At the PBEsol level, Ag₃SO₄F (space group P-43m, no. 215) shows a lowest optical-branch frequency at the BZ center (negative for an imaginary mode) of 30.24 cm⁻¹.